compound & case & theory & remark & result \\
\hline
In-Ga-Zn oxide (amorphous, 1:3:6 metal atomic ratio) & Ga atom (neighbours O at 1.85, 1.87, 1.99 and 2.30 Å; nearest metal Ga at 2.61 Å; 4.3 Å from the defect) at an O vacancy holding one H (charge 0; as H on metal; the missing O was bonded to 1 Ga and 3 Zn; nearest metals Zn at 1.5 Å, Ga at 2.1 Å, Zn at 2.6 Å, Zn at 3.1 Å and Ga at 3.2 Å) & HSE06 on r2SCAN geometries & not checked against measurements; a learned potential made the glass; this method's Ga and In couplings were 30 to 70% too small in two measured radicals; the isotropic part lacks core polarization; this form is never the stable one in HSE06 & A_iso(⁶⁹Ga) 1320 MHz; gallium-69 principal hyperfine value of least magnitude 1265 MHz; ⁶⁹Ga hyperfine tensor eigenvalue of second-largest magnitude 1267 MHz; ⁶⁹Ga hyperfine principal value (largest in magnitude) 1427 MHz \\
In-Ga-Zn oxide (amorphous, 1:1:4 metal atomic ratio) & Ga atom (neighbours O at 1.81, 1.82 and 1.93 Å; nearest metal Zn at 2.96 Å; 1.62 Å from the defect) with the most spin in its sphere at an O vacancy (charge +1; the missing O was bonded to 2 Ga and 1 Zn; nearest metals Ga at 1.6 Å, Zn at 1.8 Å, Ga at 2.0 Å, Ga at 3.3 Å and Ga at 3.4 Å) & HSE06 on r2SCAN geometries & not checked against measurements; a learned potential made the glass; it may ionize in a larger cell; this method's Ga and In couplings were 30 to 70% too small in two measured radicals; the isotropic part lacks core polarization; this form is never the stable one in HSE06 & A_iso(⁶⁹Ga) 1486 MHz; gallium-69 principal hyperfine value of least magnitude 1425 MHz; ⁶⁹Ga hyperfine tensor eigenvalue of second-largest magnitude 1428 MHz; ⁶⁹Ga hyperfine principal value (largest in magnitude) 1604 MHz \\
In-Ga-Zn oxide (amorphous, 1:2:1 metal atomic ratio) & Ga atom (neighbours O at 1.80, 1.83, 1.87 and 1.96 Å; nearest metal Ga at 2.96 Å; 2.59 Å from the defect) at interstitial H (charge 0; as H on metal; nearest metals Zn at 1.6 Å, Ga at 2.6 Å, Zn at 3.2 Å, Ga at 3.4 Å and In at 3.4 Å) & HSE06 on r2SCAN geometries & a learned potential made the glass; the structure isn't a minimum in HSE06; this method's Ga and In couplings were 30 to 70% too small in two measured radicals; the isotropic part lacks core polarization; this form is never the stable one in HSE06 & A_iso(⁶⁹Ga) -18.3 MHz; gallium-69 principal hyperfine value of least magnitude -17.9 MHz; ⁶⁹Ga hyperfine tensor eigenvalue of second-largest magnitude -18.3 MHz; ⁶⁹Ga hyperfine principal value (largest in magnitude) -18.7 MHz \\
amorphous InGaZnO4 of low density (5.24 g/cm³) & Ga atom (neighbours O at 1.80, 1.83, 1.85 and 1.86 Å; nearest metal In at 2.98 Å; 4.4 Å from the defect) at an O vacancy (charge +1; the missing O was bonded to 2 Ga and 1 Zn; nearest metals Ga at 1.8 Å, Zn at 2.1 Å, Ga at 2.7 Å, Zn at 3.1 Å and Zn at 3.6 Å) & LAK on r2SCAN geometries & not checked against measurements; a learned potential made the glass; the isotropic part lacks core polarization; this form is never the stable one in HSE06 & A_iso(⁶⁹Ga) 64.6 MHz; gallium-69 principal hyperfine value of least magnitude 61.6 MHz; ⁶⁹Ga hyperfine tensor eigenvalue of second-largest magnitude 61.9 MHz; ⁶⁹Ga hyperfine principal value (largest in magnitude) 70.3 MHz \\
amorphous In-Ga oxide (In:Ga = 1:5) & Ga atom (neighbours O at 1.87, 1.88, 1.91, 1.91 and 2.09 Å; nearest metal Ga at 2.86 Å; 4.74 Å from the defect) at an O vacancy holding one H (charge 0; as H on metal; the missing O was bonded to 3 Ga; nearest metals Ga at 1.9 Å, Ga at 1.9 Å, Ga at 2.0 Å, Ga at 3.1 Å and Ga at 3.6 Å) & r2SCAN meta-GGA & not checked against measurements; a learned potential made the glass; this method's Ga and In couplings were 30 to 70% too small in two measured radicals; the isotropic part lacks core polarization; this form is never the stable one in HSE06 & A_iso(⁶⁹Ga) 86.7 MHz; gallium-69 principal hyperfine value of least magnitude 85.2 MHz; ⁶⁹Ga hyperfine tensor eigenvalue of second-largest magnitude 85.9 MHz; ⁶⁹Ga hyperfine principal value (largest in magnitude) 88.8 MHz \\
amorphous In-Ga-Zn oxide (In:Ga:Zn = 5:1:6) & Ga atom (neighbours O at 1.85, 1.86 and 1.91 Å; H at 1.58 Å; nearest metal In at 2.99 Å; 1.58 Å from the defect) at an O vacancy holding two H (charge +1; as one H on metal and a hydroxyl; the missing O was bonded to 2 In and 1 Ga; nearest metals Ga at 1.9 Å, In at 2.4 Å, In at 2.5 Å, Zn at 3.2 Å and Zn at 3.7 Å) & r2SCAN meta-GGA & not checked against measurements; a learned potential made the glass; this method's Ga and In couplings were 30 to 70% too small in two measured radicals; the isotropic part lacks core polarization; this form is never the stable one in HSE06 & A_iso(⁶⁹Ga) 223 MHz; gallium-69 principal hyperfine value of least magnitude 213 MHz; ⁶⁹Ga hyperfine tensor eigenvalue of second-largest magnitude 214 MHz; ⁶⁹Ga hyperfine principal value (largest in magnitude) 243 MHz \\
amorphous Ga-Zn-O with Ga:Zn = 1:1 & metal with the most spin at an O vacancy (charge +1) & r2SCAN meta-GGA & not checked against measurements; a learned potential made the glass; this method's Ga and In couplings were 30 to 70% too small in two measured radicals; the isotropic part lacks core polarization; such forms are almost never the stable ones; some sites may ionize in a larger cell; some sites aren't minima in HSE06 & isotropic ⁶⁹Ga hyperfine coupling (mean over 27 sites where that is Ga) 2051 MHz; isotropic ⁶⁹Ga hyperfine coupling (lowest of 27 sites where that is Ga) 804 MHz; isotropic ⁶⁹Ga hyperfine coupling (highest of 27 sites where that is Ga) 4176 MHz; scatter (1σ) of the isotropic ⁶⁹Ga hyperfine coupling (over 27 sites where that is Ga) 895 MHz \\
amorphous Ga-Zn-O with Ga:Zn = 5:1 & Ga atom (neighbours O at 1.81, 1.82, 1.83 and 1.92 Å; nearest metal Ga at 2.87 Å; 3.07 Å from the defect) at an O vacancy (charge +1; the missing O was bonded to 2 Ga and 1 Zn; nearest metals Ga at 1.9 Å, Ga at 1.9 Å, Zn at 2.6 Å, Ga at 3.1 Å and Ga at 3.3 Å) & HSE06 on r2SCAN geometries & not checked against measurements; a learned potential made the glass; this method's Ga and In couplings were 30 to 70% too small in two measured radicals; the isotropic part lacks core polarization; this form is never the stable one in HSE06 & A_iso(⁶⁹Ga) -34.2 MHz; gallium-69 principal hyperfine value of least magnitude -33.3 MHz; ⁶⁹Ga hyperfine tensor eigenvalue of second-largest magnitude -34.1 MHz; ⁶⁹Ga hyperfine principal value (largest in magnitude) -35.4 MHz \\
In-Ga-Zn oxide (amorphous, 1:3:2 metal atomic ratio) & Ga atom (neighbours O at 1.83, 1.84, 1.85 and 1.87 Å; nearest metal Ga at 3.04 Å; 4.5 Å from the defect) at an O vacancy (charge +1; the missing O was bonded to 2 In and 1 Ga; nearest metals In at 1.6 Å, In at 2.3 Å, Ga at 2.8 Å, Zn at 3.3 Å and Ga at 3.4 Å) & LAK on r2SCAN geometries & not checked against measurements; a learned potential made the glass; the isotropic part lacks core polarization; this form is never the stable one in HSE06 & A_iso(⁶⁹Ga) 49.1 MHz; gallium-69 principal hyperfine value of least magnitude 46.5 MHz; ⁶⁹Ga hyperfine tensor eigenvalue of second-largest magnitude 46.8 MHz; ⁶⁹Ga hyperfine principal value (largest in magnitude) 54.0 MHz \\
In-Ga-Zn oxide (amorphous, 3:1:2 metal atomic ratio) & Ga atom (neighbours O at 1.85, 1.87 and 1.89 Å; nearest metal Zn at 2.89 Å; 1.78 Å from the defect) with the most spin in its sphere at an O vacancy holding one H (charge 0; as H on metal; the missing O was bonded to 3 In and 1 Ga; nearest metals Zn at 1.7 Å, Ga at 1.8 Å, In at 2.5 Å, Zn at 2.9 Å and Zn at 3.5 Å) & r2SCAN meta-GGA & not checked against measurements; a learned potential made the glass; this method's Ga and In couplings were 30 to 70% too small in two measured radicals; the isotropic part lacks core polarization; this form is never the stable one in HSE06 & A_iso(⁶⁹Ga) 1537 MHz; gallium-69 principal hyperfine value of least magnitude 1474 MHz; ⁶⁹Ga hyperfine tensor eigenvalue of second-largest magnitude 1476 MHz; ⁶⁹Ga hyperfine principal value (largest in magnitude) 1660 MHz \\
amorphous Ga-Zn-O with Ga:Zn = 2:1 & Ga atom (neighbours O at 1.79, 1.82 and 1.83 Å; nearest metal Ga at 2.87 Å; 2.15 Å from the defect) at an O vacancy holding one H (charge 0; as H on metal; the missing O was bonded to 2 Ga and 1 Zn; nearest metals Zn at 1.6 Å, Ga at 1.9 Å, Ga at 2.2 Å, Zn at 3.3 Å and Zn at 3.6 Å) & r2SCAN meta-GGA & not checked against measurements; a learned potential made the glass; this method's Ga and In couplings were 30 to 70% too small in two measured radicals; the isotropic part lacks core polarization; this form is never the stable one in HSE06 & A_iso(⁶⁹Ga) 348 MHz; gallium-69 principal hyperfine value of least magnitude 300 MHz; ⁶⁹Ga hyperfine tensor eigenvalue of second-largest magnitude 307 MHz; ⁶⁹Ga hyperfine principal value (largest in magnitude) 439 MHz \\
amorphous Ga2O3 & Ga atom (neighbours O at 1.81, 1.86, 1.87 and 1.89 Å; nearest metal Ga at 2.93 Å; 4.45 Å from the defect) at an O vacancy (charge +1; the missing O was bonded to 3 Ga; nearest metals Ga at 1.7 Å, Ga at 1.7 Å, Ga at 2.5 Å, Ga at 3.1 Å and Ga at 3.1 Å) & LAK on r2SCAN geometries & not checked against measurements; a learned potential made the glass; the isotropic part lacks core polarization; this form is never the stable one in HSE06 & A_iso(⁶⁹Ga) 46.9 MHz; gallium-69 principal hyperfine value of least magnitude 45.5 MHz; ⁶⁹Ga hyperfine tensor eigenvalue of second-largest magnitude 45.6 MHz; ⁶⁹Ga hyperfine principal value (largest in magnitude) 49.6 MHz \\
amorphous Ga-Zn oxide (Ga:Zn = 1:2) & Ga atom (neighbours O at 1.85, 1.87 and 1.95 Å; nearest metal Zn at 2.81 Å; 1.97 Å from the defect) with the most spin in its sphere at an O vacancy holding one H (charge 0; as H on metal; the missing O was bonded to 2 Ga and 1 Zn; nearest metals Zn at 1.9 Å, Ga at 2.0 Å, Ga at 2.0 Å, Zn at 2.5 Å and Ga at 3.3 Å) & LAK on r2SCAN geometries & not checked against measurements; a learned potential made the glass; it may ionize in a larger cell; the isotropic part lacks core polarization; this form is never the stable one in HSE06 & A_iso(⁶⁹Ga) 2455 MHz; gallium-69 principal hyperfine value of least magnitude 2377 MHz; ⁶⁹Ga hyperfine tensor eigenvalue of second-largest magnitude 2382 MHz; ⁶⁹Ga hyperfine principal value (largest in magnitude) 2605 MHz \\
amorphous In-Ga-Zn oxide (In:Ga:Zn = 2:1:2) & Ga atom (neighbours O at 1.86, 1.87 and 1.87 Å; nearest metal In at 3.04 Å; 1.59 Å from the defect) with the most spin in its sphere at an O vacancy (charge +1; the missing O was bonded to 2 Ga and 1 Zn; nearest metals Ga at 1.6 Å, Zn at 2.2 Å, Ga at 2.7 Å, Zn at 2.9 Å and Ga at 3.4 Å) & LAK on r2SCAN geometries & not checked against measurements; a learned potential made the glass; the isotropic part lacks core polarization; this form is never the stable one in HSE06 & A_iso(⁶⁹Ga) 2453 MHz; gallium-69 principal hyperfine value of least magnitude 2374 MHz; ⁶⁹Ga hyperfine tensor eigenvalue of second-largest magnitude 2375 MHz; ⁶⁹Ga hyperfine principal value (largest in magnitude) 2611 MHz \\
amorphous In-Ga-Zn oxide (In:Ga:Zn = 3:2:1) & Ga atom (neighbours O at 1.82, 1.87, 1.88 and 1.90 Å; nearest metal Zn at 2.99 Å; 2.31 Å from the defect) at an O vacancy (charge +1; the missing O was bonded to 2 In and 2 Ga; nearest metals In at 2.1 Å, Ga at 2.3 Å, In at 2.3 Å, Ga at 2.4 Å and In at 3.0 Å) & LAK on r2SCAN geometries & not checked against measurements; a learned potential made the glass; it may ionize in a larger cell; the isotropic part lacks core polarization; this form is never the stable one in HSE06 & A_iso(⁶⁹Ga) 84.0 MHz; gallium-69 principal hyperfine value of least magnitude 80.0 MHz; ⁶⁹Ga hyperfine tensor eigenvalue of second-largest magnitude 81.0 MHz; ⁶⁹Ga hyperfine principal value (largest in magnitude) 92.0 MHz \\
In-Ga-Zn oxide (amorphous, 1:4:1 metal atomic ratio) & Ga atom (neighbours O at 1.78, 1.85 and 1.85 Å; nearest metal In at 3.01 Å; 1.67 Å from the defect) at an O vacancy (charge +1; the missing O was bonded to 1 In, 1 Ga and 1 Zn; nearest metals Ga at 1.7 Å, In at 2.0 Å, Zn at 2.5 Å, Ga at 3.2 Å and Ga at 3.5 Å) & HSE06 on r2SCAN geometries & not checked against measurements; a learned potential made the glass; this method's Ga and In couplings were 30 to 70% too small in two measured radicals; the isotropic part lacks core polarization; this form is never the stable one in HSE06 & A_iso(⁶⁹Ga) 753 MHz; gallium-69 principal hyperfine value of least magnitude 698 MHz; ⁶⁹Ga hyperfine tensor eigenvalue of second-largest magnitude 702 MHz; ⁶⁹Ga hyperfine principal value (largest in magnitude) 859 MHz \\
amorphous In-Ga-Zn oxide (In:Ga:Zn = 1:1:2) & Ga atom (neighbours O at 1.78, 1.82, 1.87 and 2.03 Å; nearest metal Zn at 2.90 Å; 4.48 Å from the defect) at interstitial H (charge 0; as H on metal; nearest metals Zn at 1.6 Å, Zn at 2.1 Å, Zn at 2.8 Å, Zn at 3.2 Å and In at 3.3 Å) & LAK on r2SCAN geometries & a learned potential made the glass; the structure isn't a minimum in HSE06; the isotropic part lacks core polarization; this form is never the stable one in HSE06 & A_iso(⁶⁹Ga) 39.2 MHz; gallium-69 principal hyperfine value of least magnitude 33.5 MHz; ⁶⁹Ga hyperfine tensor eigenvalue of second-largest magnitude 34.8 MHz; ⁶⁹Ga hyperfine principal value (largest in magnitude) 49.2 MHz \\
amorphous In-Ga-O with In:Ga = 1:2 & Ga atom (neighbours O at 1.83, 1.84 and 1.90 Å; H at 1.79 Å; nearest metal Ga at 2.97 Å; 1.79 Å from the defect) with the most spin in its sphere at an O vacancy holding two H (charge +1; as H2; the missing O was bonded to 4 Ga; nearest metals Ga at 1.9 Å, Ga at 2.2 Å, Ga at 2.3 Å, Ga at 2.3 Å and Ga at 3.3 Å) & r2SCAN meta-GGA & not checked against measurements; a learned potential made the glass; this method's Ga and In couplings were 30 to 70% too small in two measured radicals; the isotropic part lacks core polarization; this form is never the stable one in HSE06 & A_iso(⁶⁹Ga) 1786 MHz; gallium-69 principal hyperfine value of least magnitude 1720 MHz; ⁶⁹Ga hyperfine tensor eigenvalue of second-largest magnitude 1722 MHz; ⁶⁹Ga hyperfine principal value (largest in magnitude) 1915 MHz \\